Calculated properties

1. InSbTe3 (R3m, No. 160), [1-100], [0001] shear strain component = +4.5%: TASK calculated minimum direct band gap 1.033 eV
2. Sr2Lu2AgAuS6 (Amm2): PBEsol cell volume per atom 21.4 A^3/atom
3. ordered ZrTa0.5Nb0.5O4F (P2, No. 3), biaxially strained by +2.25% in the (001) plane: PET-OMAD-S (machine-learned potential) elastic strain energy 12.09 meV per atom, mean in-plane stress σ∥ (positive = tensile) 6.263 GPa
4. InGa6N7 (R3m, No. 160): PBEsol harmonic mean of the directional hole effective masses 0.501 m₀, G_VRH 92.64 GPa, Hill-averaged Young's modulus 236.6 GPa, second-order elastic constant C11 324.7 GPa, second-order elastic constant C12 110.0 GPa
5. ordered Cs0.5Rb0.5H2As (Pm, No. 6): BLYP E_form -0.36 eV per atom
6. Ag3AsSe4 (P-43m, No. 215), -2.4% biaxial (111) strain at constant perpendicular cell length: PBEsol calculated band gap 0.00 eV
7. Cd2Mg3STe4 (R3m): PBEsol cell volume per atom 31.6 A^3/atom
8. Zn5CdS4Te2 (Cm): PBEsol (remark: doubtful) harmonic mean of the directional hole effective masses 0.531 m₀